Computed values

According to r2SCAN+rVV10, a free-standing (001) film of 6 cation layers cut from monoclinic (P21/c) Hf0.5Zr0.5O2 (Hf and Zr in alternate planes, with 1 × (3 O replaced by 2 N) on each face per 27 Å² cell) (remark: not checked against measurements) has a surface energy (mean of both faces, relative to the crystal and free NH3 and H2O at 0 K) of 5.35 J/m², a total energy referenced to the monoclinic (P21/c) bulk crystal and isolated NH<sub>3</sub> and H<sub>2</sub>O at T = 0 K of 1481.6 meV per cation, a parent-crystal ΔE vs. bulk monoclinic (P21/c) of 0.4 meV per cation, a ΔE<sub>rxn</sub> for the bare film reacting with NH<sub>3</sub> to release H<sub>2</sub>O, per 3 O exchanged for 2 N (negative = exothermic) of 5.692 eV, an absolute electrostatic potential energy difference between the vacuum regions on either side of the slab of 0.07 eV and a Δ(E<sub>vac</sub> − E<sub>VBM</sub>) relative to the bare film (bulk VBM, mean of the two faces) of 0.31 eV.

At the r2SCAN+rVV10 level, w-Ga<sub>0.75</sub>Sc<sub>0.25</sub>N:Gd with Gd at 4.17% of cation sites (stress-free, one quasi-random Ga34Sc12Gd2N48 cell) shows an effective coordination number of gallium of 4.0, a mean Ga bond length of 1.958 Å, an effective coordination number of scandium of 4.0, a mean Sc bond length of 2.081 Å, an effective coordination number of gadolinium of 4.0 and a mean Gd bond length of 2.234 Å.

According to r2SCAN+rVV10, a C atom (bonded to 3 H and O; C-O 1.40 Å) of intact adsorbed Ti(OMe)4 on bare RuAl(110) surface (coverage 1.00 per nm²) has a smallest bond length d(C–H) of 1.09 Å, a largest bond length d(C–H) of 1.13 Å and a height above the topmost non-hydrogen atom of the adsorbate-free surface of 2.7 Å.

According to ωB97M-V/C-PCM//B3LYP-D4, OH⁻-induced splitting of Si(NH<sub>2</sub>)<sub>3</sub>-CH<sub>2</sub>SiH<sub>3</sub> (SiCN model cluster) at its Si–C bond under aqueous conditions (3 further explicit waters, etchant at 1 mol/L, associative path) (remark: this method missed its lab check) has an activation free energy at 25 °C (largest rise from the reactants or any earlier minimum) of 106.5 kJ mol⁻¹ and a log10 of the pseudo-first-order Eyring rate constant per bond in s⁻¹ at 25 °C and 1 mol/L etchant of -5.9.